DFT results

KNa2VF6 (space group P21/c) was studied in hybrid DFT (HSE06), where its calculated least direct gap equals 3.71 eV.

Co₂As₂O₇ (space group Cm, No. 8) was studied in hybrid DFT (HSE06), where its calculated least direct gap equals 3.82 eV.

Within hybrid DFT (HSE06), Ba₂MnTiS₆ (space group R3̄m, No. 166) is found to have a calculated least direct gap of 0.37 eV.

imiterite (Ag₂HgS₂) (space group P2₁/c, No. 14) was studied in hybrid DFT (HSE06), where its calculated least direct gap equals 1.46 eV, its calculated band gap with spin-orbit coupling equals 1.45 eV and its calculated least direct gap with spin-orbit coupling equals 1.45 eV.

Within hybrid DFT (HSE06), Ba₃WO₅Br₂ (space group Cmcm, No. 63) is found to have a calculated least direct gap of 5.17 eV, a calculated band gap with spin-orbit coupling of 5.15 eV and a calculated least direct gap with spin-orbit coupling of 5.15 eV.

CaCeNb₂O₈ (space group I4̄, No. 82) was studied in hybrid DFT (HSE06), where its calculated least direct gap equals 3.24 eV, its calculated band gap with spin-orbit coupling equals 3.08 eV and its calculated least direct gap with spin-orbit coupling equals 3.11 eV.

Within r2SCAN+rVV10, C12H12N8NiO (space group P-1) is found to have a calculated least direct gap of 3.32 eV.

Si(SO₄)₂ (space group C2/m, No. 12) was studied in hybrid DFT (HSE06), where its calculated least direct gap equals 7.56 eV and its calculated band gap with spin-orbit coupling equals 7.39 eV.

Within hybrid DFT (HSE06), ScZrTaO₆ (space group P4₂nm, No. 102) is found to have a calculated least direct gap of 5.08 eV, a calculated band gap with spin-orbit coupling of 4.90 eV and a calculated least direct gap with spin-orbit coupling of 5.00 eV.

Ba₂TbWO₆ (space group C2/m, No. 12) was studied in hybrid DFT (HSE06) (remark: 4f levels left out), where its calculated least direct gap equals 0.95 eV.

LuAlCO (space group P63mc) was studied in hybrid DFT (HSE06), where its calculated least direct gap equals 3.37 eV and its calculated band gap with spin-orbit coupling equals 2.28 eV.

HfHSBr (space group R3m, No. 160) was studied in hybrid DFT (HSE06), where its calculated least direct gap equals 3.32 eV, its calculated band gap with spin-orbit coupling equals 2.98 eV and its calculated least direct gap with spin-orbit coupling equals 3.21 eV.

Mg2Ni3O8 (space group C2/m) was studied in hybrid DFT (HSE06), where its calculated least direct gap equals 2.70 eV and its calculated band gap with spin-orbit coupling equals 2.59 eV.

Within hybrid DFT (HSE06), CaAlF₅ (space group P2₁2₁2₁, No. 19) is found to have a calculated least direct gap of 9.85 eV and a calculated band gap with spin-orbit coupling of 9.85 eV.

Within hybrid DFT (HSE06), Mg₂NiF₆ (space group P4₂/mnm, No. 136) is found to have a calculated least direct gap of 6.64 eV.

Within hybrid DFT (HSE06), Ca2RuO4 (space group Pbca) is found to have a calculated least direct gap of 2.09 eV.